{"compound": "SrYGa4 (100)", "space_group": "I-4m2", "system": "4.2 Å film", "method": "HSE06", "work function Φ [eV]": 3.3}
{"compound": "ZrCoZnIn", "space_group": "F-43m", "system": "neutral In vacancy (V_In), 32-atom cell, from the pure elements", "method": "SOGGA", "remark": "doubtful: it includes the strain energy of another functional's geometry", "defect formation energy [eV]": 1.5}
{"compound": "NbMoN2 (11-20)", "space_group": "P63/mmc", "system": "7.2 Å film", "method": "PBEsol", "computed energy gap [eV]": 0.0}
{"compound": "NaCl-type mercury(II) telluride", "method": "r2SCAN", "density of electronic states g(E) within roughly 0.4 eV on either side of the Fermi level [states/eV per atom]": 0.526}
{"compound": "Ti2NbB4", "space_group": "Immm", "method": "PBEsol", "volume per atom [Å³/atom]": 10}
{"compound": "hexagonal YGaO3", "space_group": "P63cm", "system": "Sn substituting for Ga (Sn_Ga), 1 in 6", "method": "r2SCAN", "unit cell dimension a [Å]": 6.096, "unit-cell parameter c [Å]": 11.79, "average of the 5 shortest interatomic distances from the doping site [Å]": 2.121, "per-atom volume change ΔV/V0 [%]": 2.877}
{"compound": "Zn3Mo2O9", "space_group": "P21/m", "system": "Ag substituting for Mo (Ag_Mo) (site 2 of 2), 1 in 4", "method": "r2SCAN", "net spin magnetic moment per cell [Bohr magnetons]": 1, "max. atomic spin moment ms [Bohr magnetons]": 0.381}
{"compound": "MgNi2O4", "space_group": "I41/amd", "system": "Ca substituting for Mg, 1 in 4", "method": "PBEsol+DMFT", "long-time d-shell moment in the paramagnet (maximum over sites) [Bohr magnetons]": 0.988, "max. d-shell μ_inst [Bohr magnetons]": 1.371}